Simulation summary

Boltzmann equation in PBEsol gives Cr3BO6 in Pnma, no. 62 (temperature: 300) a mean relative phonon linewidth at 300 K (BTE, PBEsol) of 0.60 % and a coherence fraction κC/κL at 300 K (PBEsol, BTE) of 1.55 %.

Boltzmann equation in PBEsol gives NaLa4S5 in I4/m, no. 87 (temperature: 300) a mean relative phonon linewidth at 300 K (BTE, PBEsol) of 1.44 % and a coherence fraction κC/κL at 300 K (PBEsol, BTE) of 0.45 %.